Simulation summary

Q: What does HSE06-D3(BJ)//r2SCAN+rVV10 give for the etch step *GaF + HF(g) → *GaF-F + H (on 1 O), where F is shared with In (HF splitting its H-F bond; once the site has reacted with 1 HF) on bare a-InGaZnO4 (at a site with one Ga that starts bonded to O at 1.87, O at 1.89, O at 1.90, O at 1.94 and F at 2.20 Å, 1.16 nm² cell) (remark: not checked against measurements; one patch of a glass that a learned potential made; the product is barely a minimum; the reference surface relaxed to a lower form)?
A: The reaction energy (from the separated reactants to the product) is -0.89 eV.

Q: What does HSE06 on r2SCAN geometries give for an O atom (neighbours Zn at 1.91 Å (which has 4 O), Zn at 1.94 Å (3 O), Zn at 2.00 Å (3 O), In at 2.16 Å (5 O); 2.59 Å from the defect) at an O vacancy holding one H (charge +1; as H on metal; the missing O was bonded to 1 In and 3 Zn; nearest metals Zn at 2.0 Å, Zn at 2.1 Å, In at 2.4 Å, Zn at 2.8 Å and Zn at 3.4 Å) in amorphous In-Zn mixed oxide with a molar In-to-Zn ratio of 1:3 (remark: such values missed their lab check; a learned potential made the glass)?
A: The quadrupole coupling C_Q of ¹⁷O is -1.53 MHz and the field-gradient asymmetry η is 0.58.

Task: estimate the HSE06 hybrid DFT result for the F interstitial neighboring a Nb-for-Zr substitution (F_i–Nb_Zr) in monoclinic zirconium(IV) oxide (charge -1, spin 1/2, about C1 symmetry, nucleus: Nb with 7 O at 1.97 to 2.39 Å, part of the defect and with the most spin).
Answer: net spin on the atom (in its Voronoi cell) 0.771 electrons, net s spin on the atom (in its PAW sphere) 0.007 electrons, net p spin on the atom (in its PAW sphere) 0.008 electrons and net d spin on the atom (in its PAW sphere) 0.742 electrons

Q: What does r2SCAN meta-GGA give for a single Co impurity in carbon-doped silicon oxide (SiCOH) with 25% CH2 bridging (0 charge state, average over supercells) (remark: the glass is a bond-switching model; an electronic state is unsure)?
A: The Bader charge of Co (at the transition state of migration) is 0.62 e, the net spin moment (at the transition state of migration) is 3 μB, the distance from Co to its nearest atom (at the transition state of migration) is 1.51 Å and the strain energy of the glass (at the transition state of migration) is 3.09 eV.

Q: What does HSE06 on r2SCAN+rVV10 geometries give for Mg_Ti at the 180° (100) domain wall in tetragonal BaTiO3 (a, b lattice-matched to SrTiO3, defect charge -2 e, position (0.5, 0.5, 0.5) in fractions of the non-polar parent unit cell, 1 defect/65 Å² of domain wall) (remark: not checked against measurements; the defect partly reverses its neighbours; uncorrected for its images' field, which can attract the wall)?
A: The binding energy to the wall (positive if they attract) is 0.034 eV and the size of its energy difference between the two domains is 0.001 eV.

Q: What does RPBE-D3//r2SCAN+rVV10 give for NH2 adsorbed on single-layer MoSe2 without a substrate (molecular adsorption, coverage 0.66 nm⁻²) (remark: not checked against measurements)?
A: The adsorption energy (negative if bound) is -0.24 eV.

Q: What does ωB97M-V//r2SCAN+rVV10 with a CCSD(T) cluster correction give for the etch step (*N)2(*NH)Si(NH2) + HF(g) + H2O(g) → (*N)(*NH)SiF(NH2) + *NH + H2O(g) (HF breaking the Si-N back bond (to *N), with H2O as the proton's relay) on β-Si3N4(0001) with a NH2 coverage of 6.0 nm⁻² and a NH coverage of 6.0 nm⁻² (surface unit cell of 1.50 nm²) (remark: not checked against measurements; a better way to the gas may need less)?
A: The desorption energy of the gaseous product is 0.51 eV.

Task: estimate the HSE06 on r2SCAN+rVV10 geometries result for zb-AlN:Ga,Gd with Ga on 12.5% and Gd on 12.5% of cation sites (zero external stress, random alloy modelled by one Al36Ga6Gd6N48 SQS) (remark: not checked against measurements; 4f levels left out).
Answer: highest filled level relative to the wurtzite phase's (aligned at the anions) -0.06 eV and lowest empty level relative to the wurtzite phase's (aligned at the anions) -0.27 eV

Task: estimate the harmonic transition-state theory on rev-vdW-DF2 result for the dissociation of adsorbed HCOOH into adsorbed COOH and H on Ir(100) (remark: this method missed its lab check on barriers).
Answer: log10 of the forward rate constant in s⁻¹ (200 °C) 8.9, log10 of the forward rate constant in s⁻¹ (300 °C) 9.5, log10 of the forward rate constant in s⁻¹ (400 °C) 9.9, log10 of the backward rate constant in s⁻¹ (300 °C, per site at unit coverages) 1.1 and log10 of the reaction probability per collision from the gas (300 °C) -0.2

Q: What does RPBE ΔSCF on r2SCAN+rVV10 geometries give for an F atom (bonded to 3 Ta of the surface; one of 2 alike) of reacted MoF6 (split into F4Mo (on Ta) and 2 × F (on Ta)) on bare θ-TaN(0001), ending in Ta (adsorption density 1.12 nm⁻²) (remark: its lab check passed, but had no case like this; the surface is metastable, as it has a lower form; other products may be lower)?
A: The core-level F 1s binding energy (from the Fermi level, calibrated to one measured line) is 685.75 eV.

Q: What does r2SCAN with half a core hole give for an O atom (neighbours Zn at 2.02 Å (which has 4 O), In at 2.20 Å (6 O), In at 2.20 Å (5 O), In at 2.34 Å (6 O)) in amorphous In-Zn mixed oxide with a molar In-to-Zn ratio of 2:1 (defect-free, melt-quenched sample 6, broadened by 1 eV, energy scale aligned to the experimental peak of ZnO) (remark: not checked against measurements; a learned potential made the glass)?
A: The peak cross-section of the O K-edge absorption (1st of 3 peaks) is 1.10 Mb, the peak cross-section of the O K-edge absorption (2nd of 3 peaks) is 1.06 Mb and the peak cross-section of the O K-edge absorption (3rd of 3 peaks) is 0.96 Mb.

Q: What does transition-state theory on RPBE-D3(0) on r2SCAN+rVV10 geometries give for one He atom on free-standing graphene with a trivacancy (remark: not checked against measurements; assumes that the spin changes freely; rough, by a factor of ten or more; no tunnelling)?
A: The log10 of the rate of crossing the barrier through the sheet in s⁻¹ (per opening, from the gas at 1 bar, 25 °C) is -21.9 and the log10 of the rate of crossing the barrier through the sheet in s⁻¹ (per opening, from the gas at 1 bar, 400 °C) is -5.9.

Q: What does rev-vdW-DF2 give for the reaction ZrCp2Cl2* → ZrCp2Cl* + Cl* on Si-terminated ZrSi2(021) (axes c < a < b) (remark: DFT didn't follow the whole path)?
A: The Zr-Cl distance in the transition state (breaking bond) is 3.29 Å, the magnitude of the transition state's imaginary frequency (rigid slab) is 83 cm-1, the net Bader charge on the adsorbate in the transition state is -0.35 e and the zero-point correction to the forward barrier is -0.02 eV.

Task: estimate the HSE06 hybrid DFT result for an O vacancy neighboring a Lu-for-Hf substitution (V_O–Lu_Hf) in baddeleyite-type hafnium(IV) oxide (charge 0, spin 1/2, on the O site with 3 Hf at a mean 2.08 Å, about C1 symmetry, nucleus: O with 3 Hf at 2.10 to 2.26 Å and 1 Lu at 2.27 Å, 4.48 Å from the atom with the most spin).
Answer: net p spin on the atom (in its PAW sphere) 0.014 electrons

Task: estimate the HSE06 hybrid DFT result for a Co-for-Li substitution (Co_Li) in LiNbO3-type lithium metatantalate (remark: a further charge may be stable; the carriers may be the host's own; a charge may not be stable; this method missed its lab check).
Answer: highest stable charge 6 e

Task: estimate the r2SCAN meta-GGA result for an O atom (bonded to 3 In; 2.99 Å from the defect) at interstitial H (charge -1; as H on metal; nearest metals Ga at 1.6 Å, In at 2.8 Å, In at 3.1 Å, In at 3.3 Å and Ga at 3.3 Å) in In-Ga-Zn oxide (amorphous, 4:1:1 metal atomic ratio) (remark: such values missed their lab check; a learned potential made the glass; usually not the lowest form at this charge).
Answer: quadrupole coupling C_Q of ¹⁷O 6.19 MHz and field-gradient asymmetry η 0.30